With harmonic transition-state theory on RPBE//rev-vdW-DF2, we obtain for the reaction Rh(EtCp)(cod)* + H* → Rh(cod)* + EtCpH* on Rh(100) (EtCpH: 1-ethylcyclopentadiene, cod: 1,5-cyclooctadiene) (remark: an adsorbed state has a lower form, perhaps behind a barrier; the program warned about an electronic state; only an estimate, as no saddle converged) a 200 °C forward rate constant per site at unit coverages, log10(k/s⁻¹) of 1.3, a 300 °C forward rate constant per site at unit coverages, log10(k/s⁻¹) of 3.3 and a 400 °C forward rate constant per site at unit coverages, log10(k/s⁻¹) of 4.6.
Calculations on a defect pair of a Ga-on-Zn antisite and an In vacancy defect in monoclinic Ga1 In1 O4 Zn1 in No. 10 (cation-ordered model, 6-fold O-coordinated In site, mean neighbour distance 2.19 Å, spin moment 1 μB at charge +1 and 2 μB at charge 0, higher-energy local minimum at charge +1) with DD-r2SCAN (remark: may be a broken-symmetry spin state; one charge is never the lowest (negative U); the same atoms are lower as another defect; the carrier's state changes on the way, so the curve is extrapolated; from an extrapolated curve; such barriers missed their lab check, and real ones can be far lower) yield a ΔEb for electron capture, q = +1 (classical, from potential energy curves along the configuration coordinate) of 0.38 eV.